Calculated properties

formula, symmetry, functional, theoretical VBM–CBM gap [eV]
HfZrTa2Si2, I4mm, HSE06, 0.00